First-principles data

Formula	Symmetry	Method	Pressure coefficient of the band gap dE_g/dP [meV/GPa]	Calculated band-gap deformation potential dE_g/d ln V [eV]	Calculated dE_g^dir/d ln V [eV]	K [GPa]
Sr3MgTa2O9 (strontium magnesium tantalate)	#164	DFT-r2SCAN	6.0	-0.93	-1.40	155